Q: What does DD-PBE0 on HSE06 geometries give for a nickel-on-lanthanum substitution in hexagonal lanthanum oxide (charge +1, spin 2, about Cs symmetry, nucleus: Ni with 4 O at 1.86 to 1.93 Å, part of the defect and with the most spin) (remark: not checked against measurements; a lower, rearranged state exists)?
A: The ⁶¹Ni quadrupole coupling constant is -37.5 MHz.